DFT results

LAK with a full core hole on r2SCAN geometries predicts that an O atom (neighbours Ga at 1.83 Å (which has 4 O), Zn at 1.93 Å (4 O), Zn at 1.93 Å (4 O)) in non-crystalline In–Ga–Zn oxide with [In]:[Ga]:[Zn] = 1:3:6 (defect-free, melt-quenched sample 7, broadened by 1 eV, energy scale aligned to the experimental peak of ZnO) (remark: not checked against measurements; a learned potential made the glass) has an O K-edge XAS peak cross-section (1st of 2 peaks) of 0.87 Mb and an O K-edge XAS peak cross-section (peak 2 of 2) of 1.10 Mb. r2SCAN predicts that a Zn atom (bonded to 4 O and 1 H; to 4 O without the defect; 2.04 Å from the defect) at an O vacancy with one H 4.2 Å away (charge -1; as H on metal; the missing O was bonded to 1 In and 3 Zn; the metals nearest to the vacant site are Ga at 1.5 Å, In at 1.8 Å, Zn at 2.5 Å, Zn at 2.6 Å and Zn at 3.3 Å) in non-crystalline In–Ga–Zn oxide with [In]:[Ga]:[Zn] = 1:1:4 (remark: such values missed their lab check; a learned potential made the glass; metals trap two of the electrons, and in HSE06 such forms are almost never as stable as charge +1) has a QCC C_Q for Zn-67 of 19.5 MHz and a quadrupolar asymmetry parameter ηQ of 0.25. r2SCAN+rVV10 gives GaN(0001) with 75% of the surface Ga atoms terminated by NH₂ and 25% by NH₃, after adsorption of 1.0 HF/nm² (lateral cell area of 1.05 nm²) (remark: from a provisional projection; the polar slab has an unscreened field) a ⟨ICOHP⟩ of intact Ga–N back bonds, before modification, surface Ga sites taking up 1 added F of -5.66 eV and a mean ICOHP of the intact Ga–N back bonds after modification, for surface Ga bonded to 1 added F of -6.01 eV. HSE06 predicts that tetragonal (P42/nmc) HfO2 with Y on 3.12% of the cation sites and P on 3.12% of the cation sites (stress-free, one quasi-random Hf30YPO64 cell) (remark: the same calculation in r2SCAN+rVV10 missed its lab check; the tetragonal cell is distorted, and is tetragonal only on average; the cell is held, and may deform if free) has an average clamped static dielectric constant of 35.1, a lowest principal clamped static permittivity ε^S of 21.8, an intermediate principal clamped static permittivity ε^S of 33.8 and a largest principal static εr at constant strain of 49.8. r2SCAN+rVV10 gives the reaction Sn-O-H* + SiH3(NiPr2) → Sn-O-SiH3* + HNiPr2 (next cycle's ligand exchange; following O-H* + SnCl4 → O-SnCl3* + HCl and then O-SnCl3* + H2O → O-SnCl2(OH)* + HCl and then O-SnCl2(OH)* + H2O → O-SnCl(OH)2* + HCl and then O-SnCl(OH)2* + H2O → O-Sn(OH)3* + HCl; the grafted Sn is bonded to one O and one OH of the surface) on (101) surface of α-cristobalite SiO₂ with 4.9 Q³ silanols per nm² (periodic cell with a 1.63 nm² cross section) (remark: not checked against measurements; other bonds change too; the starting surface has a lower form) a ΔE_rxn (separated reactants → separated products) of -1.18 eV, a pre-desorption reaction energy E_rxn (vs. separated reactants) of -2.05 eV and a desorption energy E_des of the gaseous product of 0.87 eV. rev-vdW-DF2//r2SCAN+rVV10 gives the ligand transfer Cl* + Zn(CH3)2 → CH3* + ZnCl(CH3), which hands CH3 to a top Cu atom (originally bonded to 3 Cl) on CuCl(110) surface (lateral cell area of 1.60 nm²) (remark: r2SCAN+rVV10 missed its lab check on barriers; a lower path may exist; the product has a lower form; the whole slab distorted, so it may not be the real surface) an overall activation energy with desorption included, taken as the largest climb from any state to a later one of 1.17 eV. r2SCAN+rVV10 predicts that initially bare GaAs(110), after adsorbing 8.9 HBr per nm² (1.35 nm² cell) (remark: a rebuilt layer, which a real surface needn't reach) has a pre-modification mean Bader charge of surface As that becomes bonded to 1 added H of -0.69 e, a final-state mean Bader charge of surface arsenic bonded to 1 added H of -0.30 e, a mean d(As–Ga) of intact back bonds, pre-modification, surface As receiving 1 added H of 2.445 Å and a final mean length of surviving As–Ga back bonds at surface As coordinated by 1 added H of 2.445 Å. DD-PBE0 on HSE06 geometries predicts that Ti on Ga's site next to interstitial O in beta-Ga2O3 in C2/m (charge 0, spin 1/2, on the Ga site with 6 O at a mean 2.00 Å, about C1 symmetry, nucleus: Ga with 6 O at 1.88 to 2.14 Å, 3.35 Å from the atom with the most spin) (remark: this charge is never the stable one) has a CQ(⁶⁹Ga) of -20.2 MHz and a spin density integrated over the atom's Voronoi cell of -0.001 electrons.